DFT results

| Compound | Symmetry | Functional | Remark | Result |
|---|---|---|---|---|
| Ag5AlF8 | C2/m | PBEsol | without LO-TO splitting | maximum zone-center phonon frequency (no LO-TO splitting) 568 cm^-1 |
| tetragonal CuAg₂Sn | I4/mmm, #139 | HSE06 | - | calculated band gap 0.00 eV |